DFT results

* BAs (F-43m), Na interstitial at the (111) coherent twin boundary, a rotation twin, charge +1: PBEsol on r2SCAN geometries (remark: not checked against measurements) segregation energy (on the lowest site in the fault, negative if bound, from the side of the polar fault on which the guest's energy is lower) -0.679 eV
* phosphorus replacing one titanium atom 1.0 Å below the silicon-terminated (021) face of C49-TiSi2, axes a < c < b, P relaxes off the site: r2SCAN+rVV10 on rescaled rev-vdW-DF2 geometries (remark: the same calculation in rev-vdW-DF2 missed its lab check on pure metals; the real surface would probably be partly covered by its own adatoms; metastable, as the impurity lies lower away from the site; reference state: metastable, as a structure with a displaced host atom lies over 1 eV lower) segregation energy (from the like site 4.5 Å deep, negative if this site is favored) -2.13 eV
* Ti(0001) with one Ti atom 2.2 Å below the surface replaced by I: rev-vdW-DF2 (remark: this method missed its lab check on pure metals; magnetic, but relaxed without spin; reference state: magnetic, but relaxed without spin) segregation energy (from the like site 4.5 Å deep, negative if this site is favored) 0.63 eV
* Ir (Fm-3m), interstitial N at the intrinsic stacking fault on (111): r2SCAN (remark: not checked against measurements) segregation energy (on the lowest site in the fault, negative if bound) -0.077 eV
* Si (Fd-3m), Fe in an interstitial site at the intrinsic (111) stacking fault, charge 0: r2SCAN (remark: not checked against measurements) segregation energy (on the lowest site in the fault, negative if bound) 0.004 eV
* Cu (Fm-3m), Pd_Cu at the unstable stacking fault along the 1/6[11-2] slip path on (111): PBEsol on r2SCAN geometries (remark: not checked against measurements) segregation energy (on the site nearest the fault plane, negative if bound) -0.030 eV
* one oxygen atom incorporated on the cobalt sublattice of CoSi at 0.9 Å below the Co/Si-terminated (100) face, O relaxes off the site: rev-vdW-DF2 (remark: this method missed its lab check on pure metals) segregation energy (from the like site 4.3 Å deep, negative if this site is favored) -2.42 eV
* Al3Sc (Pm-3m), tungsten on an aluminum site at an antiphase domain boundary lying on (111), with a shift of 1/2[1-10]: r2SCAN (VASP) (remark: not checked against measurements) segregation energy (on the site nearest the fault plane, negative if bound) -0.049 eV, segregation energy (on the lowest site near the fault, negative if bound) -1.020 eV, change in the fault energy per 1% of sites (of the Al sites, estimated for a dilute random solution) -9.7 mJ/m²
* Ru (P63/mmc), cadmium on a ruthenium site at a coherent twin boundary (CTB) on (10-12): r2SCAN (remark: not checked against measurements; the reference site may not be converged) segregation energy (on the tighter site in the fault plane, negative if bound) 0.141 eV, segregation energy (on the lowest site near the fault, negative if bound) -0.645 eV
* Ta (Im-3m), indium on a tantalum site at a coherent twin boundary (CTB) on (112), after sliding sideways from the ideal structure: r2SCAN (remark: not checked against measurements) segregation energy (on the site nearest the fault plane, negative if bound) -0.012 eV
* Ge (Fd-3m), Ge-site In at the (111) ESF, charge 0, with its carrier, as in a heavily doped crystal: r2SCAN (VASP) (remark: not checked against measurements) segregation energy (on the site nearest the fault plane, negative if bound) -0.032 eV, segregation energy (on the lowest site near the fault, negative if bound) -0.057 eV
* F in place of one Ni atom in the top plane of the Ni-terminated δ-Ni2Si(100) surface, axes b < a < c, F relaxes off the site: rev-vdW-DF2 (remark: this method missed its lab check on pure metals) segregation energy (from the like site 4.4 Å deep, negative if this site is favored) -3.79 eV
* Ta substituting for one Cu atom at a depth of 1.0 Å in Al-terminated θ-CuAl2(001): RPBE on rescaled rev-vdW-DF2 geometries (remark: the same calculation in rev-vdW-DF2 missed its lab check on pure metals; reference state: a whole plane shifted sideways, so it may depend on the slab's size) segregation energy (from the like site 3.5 Å deep, negative if this site is favored) -0.67 eV
* CdS (P63mc), Li interstitial at the (0001) I2 stacking fault, charge +1: PBEsol on r2SCAN geometries (remark: not checked against measurements) segregation energy (on the lowest site in the fault, negative if bound, from the side of the polar fault on which the guest's energy is lower) -0.149 eV
* Mo (Im-3m), Pb_Mo at the unstable stacking fault along the 1/2[11-1] slip path on (112): r2SCAN (remark: not checked against measurements) segregation energy (on the site nearest the fault plane, negative if bound) -1.162 eV
* AlN (P63mc), Sc on Al's site at the prismatic stacking fault on (11-20), with a shift of 1/2[1-101], charge 0: PBEsol on r2SCAN geometries (remark: not checked against measurements) segregation energy (on the site nearest the fault plane, negative if bound) -0.251 eV